Computed values

With r²SCAN+rVV10, we obtain for the reaction BH3(g) → BH2* + H* (dissociative adsorption) at the two atoms of one dimer (bare Si and bare Si) on clean Si0.75Ge0.25(001)-(2×1) surface of a layer commensurate with the silicon lattice (−1.0% in-plane strain) (2.36 nm² cell) (remark: this method missed its lab check on barriers; one random arrangement of the alloy) an activation barrier (from the adsorbed state) of 0.09 eV, a transition-state energy (relative to the separated reactants) of -2.07 eV and a reverse barrier of 0.03 eV.
With PBE0-D3(BJ)/SMD//B3LYP-D4, we obtain for the aqueous cleavage of the Si-O bond of Si(OSiH3)2(CH3)-OSiH3 (a cluster model of a low-k organosilicate) by water (helped by NH3) (3 further explicit waters, etchant at 1 mol/L, associative path) (remark: this method missed its lab check) a Gibbs energy barrier at 25 °C (largest rise from the reactants or any minimum reached first) of 75.1 kJ/mol and a log10 of the Eyring rate per bond in s⁻¹ (25 °C, 1 mol/L of etchant) of -0.4.